First-principles data

CaHfIr2 [P4/mmm] by DFT (r2SCAN) → Im ε_inter at ħω = 0.5 eV 44, Im ε_inter at ħω = 0.75 eV 44, Im ε_inter at ħω = 1 eV 47, Im ε_inter at ħω = 1.25 eV 32, Im ε_inter at ħω = 1.5 eV 18, Im ε_inter at ħω = 2 eV 12
orthorhombic NpTbPo4 [Imm2] by r2SCAN+rVV10 (remark: One compound that might be among its lowest competing phases, Np2Po3 (structure by analogy, space group I-42d, with 40 atoms in its primitive cell), went uncalculated, so the energy above the hull may be too low) → hull distance 24 meV atom⁻¹